DFT results

According to hybrid DFT (HSE06), the 2H-CuAlO2(10-10) surface (space group P63/mmc) (12.3 Å thick) has an electron affinity (EA) of 2.62 eV. According to DFT (r2SCAN), the (100) surface of Cs2GeI4 (space group I4/mmm) (11.6 Å film) has an electron affinity (EA) of 3.62 eV. According to DFT (LDA), the GaAl2PAs2(100) surface (space group Immm) (3.6 Å thick) has an electron affinity (EA) of 4.87 eV. According to DFT (r2SCAN), the (11-20) surface of InBiTe2 (space group R-3m) (9.0 Å film) has an electron affinity (EA) of 3.88 eV. At the HSE06+D3 level, a two-dimensional crystal of lanthanum thallium iodide LaTlI (space group P-3m1) (2L) shows an electron affinity (EA) of 3.53 eV. At the DFT (r2SCAN) level, the CdZn3S2Te2(11-20) surface (space group P3m1) (8.3 Å thick) shows an electron affinity (EA) of 3.59 eV. At the hybrid DFT (HSE06) level, a (110) slab of rubidium platinum sulfide Rb2Pt3S4 (space group Fmmm) (5.5 Å thick) shows an electron affinity (EA) of 2.59 eV. At the vdW-DF3-opt2 level, a (110) slab of copper bismuth oxide CuBi3O6 (space group P2/m) (6.3 Å thick) shows an electron affinity (EA) of 4.55 eV.